DFT results

We ran EAM (force field) on the (100) surface of Fe3Al (I4/mmm) (4.0 Å film) and found that its specific surface energy is 1.48 J/m^2.
We ran GGA-PBEsol on the (110) surface plane of Ta₅Cu (C2/m) (12.8 Å film) and found that its specific surface energy is 2.90 J/m^2.
We ran GGA-PBEsol on the (001) surface plane of Hf₅C₄N (I4/m) (4.6 Å film) and found that its specific surface energy is 2.08 J/m^2.
We ran MACE-MPA-0 (machine-learned potential) on the (110) surface plane of IrNi₅ (C2/m) (12.8 Å film) and found that its specific surface energy is 2.46 J/m^2.
When the (010) surface plane of K₂AgVS₄ (Fddd) (16.1 Å film) is calculated with GGA-PBEsol, the specific surface energy is 0.25 J/m^2.
We ran GGA-PBEsol on the (001) surface of InSn2 (I4/mmm) (7.4 Å film) and found that its specific surface energy is 0.51 J/m^2.
We ran rev-vdW-DF2 on the (100) surface plane of BaCuAs (I4₁md) (8.8 Å film) (remark: doubtful: it includes the strain energy of another functional's geometry) and found that its specific surface energy is 0.94 J/m^2.
We ran GGA-PBEsol on the (110) surface plane of Hf₂FeCu (P4/mmm) (4.4 Å film) and found that its specific surface energy is 1.80 J/m^2.
We ran MACE-MPA-0 (machine-learned potential) on the (110) surface plane of CsCl-type iron monosilicide (5.8 Å film) and found that its specific surface energy is 1.78 J/m^2.
When the (010) surface plane of HgZn₂SSe₂ (Cm) (8.0 Å film) is calculated with SCAN+rVV10 (remark: doubtful: it includes the strain energy of another functional's geometry), the specific surface energy is 0.42 J/m^2.
We ran optB88-vdW on the (001) surface plane of Mg₂GeSi₂O₈ (C2/m) (22.9 Å film) (remark: doubtful: it includes the strain energy of another functional's geometry) and found that its specific surface energy is 1.92 J/m^2.
We ran EAM (force field) on the (11-20) surface plane of NiCuAl₃ (R3m) (6.9 Å film) and found that its specific surface energy is 1.34 J/m^2.
When the (11-20) surface of CsScCdBr6 (P312) (3.5 Å film) is calculated with HISS (remark: doubtful: it includes the strain energy of another functional's geometry), the specific surface energy is 0.11 J/m^2.
We ran GGA-PBEsol on the (10-10) surface plane of HfPo (P6₃/mmc) (6.4 Å film) and found that its specific surface energy is 0.25 J/m^2.
When the (11-20) surface plane of Y₄SnC₂Bi (P-6m2) (5.4 Å film) is calculated with GGA-PBEsol, the specific surface energy is 1.37 J/m^2.
We ran r²SCAN on the (101) surface plane of Pt₂Ag₃ (I4/mmm) (11.0 Å film) and found that its specific surface energy is 1.31 J/m^2.
We ran vdW-DF-cx on the (100) surface plane of BaMgY₂O₅ (Immm) (3.8 Å film) (remark: doubtful: it includes the strain energy of another functional's geometry) and found that its specific surface energy is 1.32 J/m^2.
When the (100) surface plane of Mg₅In₂Ga (I4/mmm) (8.9 Å film) is calculated with optB88-vdW (remark: doubtful: it includes the strain energy of another functional's geometry), the specific surface energy is 0.67 J/m^2.
When the (11-20) surface plane of Co₂NiCu (P3m1) (7.4 Å film) is calculated with SevenNet-0 (machine-learned potential), the specific surface energy is 2.01 J/m^2.
When the (100) surface of AuSnAs (C2) (16.7 Å film) is calculated with OFR2 (remark: doubtful: it includes the strain energy of another functional's geometry), the specific surface energy is 0.49 J/m^2.
When the (110) surface plane of BeSnSb₂ (I-42d) (6.4 Å film) is calculated with r²SCAN, the specific surface energy is 0.69 J/m^2.
We ran vdW-DF-C09 on the (100) surface plane of SrMnIrP₂ (I-4m2) (7.9 Å film) (remark: doubtful: it includes the strain energy of another functional's geometry) and found that its specific surface energy is 1.75 J/m^2.
When the (100) surface plane of Pb₃SSeTe (C2/m) (13.0 Å film) is calculated with HSE, the specific surface energy is 0.22 J/m^2.
We ran SevenNet-0 (machine-learned potential) on the (001) surface of ZrTaW2C4 (P21/m) (9.0 Å film) and found that its specific surface energy is 0.96 J/m^2.